DFT results

Q: What does r2SCAN+rVV10//rev-vdW-DF2 give for the decomposition step of surface-bound cyclic CH2CH2CH2CH2CH2CH2CH2CH2 to cyclic CH2CH2CH2CH2CH2CH2CH2CH plus adsorbed H on Ru(0001) (remark: not checked against measurements)?
A: The reaction energy relative to isolated adsorbed species, without coadsorbate interactions is -0.27 eV.